{"compound": "4H-silicon carbide", "system": "substitutional Tc impurity at the Si site (TcSi), 4H polytype, charge 0, spin 1/2, on the quasi-cubic site of Si, about C1 symmetry, nucleus: Si with 4 C at 1.87 to 1.89 Å, 3.1 Å from the atom with the most spin", "method": "HSE06", "remark": "the isotropic part lacks core polarization", "isotropic ²⁹Si hyperfine parameter A_iso [MHz]": -17.7, "axial spin-dipolar term b of the ²⁹Si A-tensor (A∥ = a_iso + 2b) [MHz]": -1.86}
{"compound": "diamond cubic silicon", "space_group": "Fd-3m, No. 227", "system": "Bi-Si pair (Bi_Si–Si_i), charge 0, spin 1/2, about Cs symmetry, nucleus: Si with 4 Si at 2.35 to 2.43 Å, 3.24 Å from the atom with the most spin, mean of 2 alike", "method": "DD-PBE0 on HSE06 geometries", "remark": "the isotropic part lacks core polarization", "isotropic ²⁹Si hyperfine parameter A_iso [MHz]": -79.4, "axial spin-dipolar term b of the ²⁹Si A-tensor (A∥ = a_iso + 2b) [MHz]": -1.56}